Computed values

When W3Ta8Mo (space group Immm) is calculated with SG4, the average DOS within approximately ±0.4 eV of the Fermi level is 0.944 states/eV per atom and the ΔE_mix vs. Fm-3m WMo3 and Fm-3m WTa3 is -40.69 meV/atom.
We ran BEEF-vdW on tetragonal Mn2FeGa (space group P4/mmm, No. 123) (remark: doubtful) and found that its E_form is -0.06 eV per atom.